{"formula": "aqueous-phase attack of the HF2⁻ ion that cleaves the Si–N bond of Si(NH2)3-NH2 (a cluster representing silicon nitride)", "case": "no further explicit waters, etchant at 1 mol/L, associative path", "xc": "PBE0-D3(BJ)/SMD//B3LYP-D4", "remark": "this method missed its lab check; with so few waters the separated reactants lie too high, so the etchant seems too reactive", "Gibbs energy of the reactant complex relative to the separated reactants (25 °C) [kJ/mol]": 20.9, "Gibbs energy of the first transition state relative to the separated reactants (Si-F forms, 25 °C) [kJ/mol]": 72.7, "Gibbs energy of the first intermediate relative to the separated reactants (adduct, 25 °C) [kJ/mol]": 9.5, "Gibbs energy of the second intermediate relative to the separated reactants (adduct, 25 °C) [kJ/mol]": 10.1, "Gibbs energy of the second transition state relative to the separated reactants (Si-N breaks, 25 °C) [kJ/mol]": 35.1, "Gibbs energy of the product complex relative to the separated reactants (25 °C) [kJ/mol]": -28.2}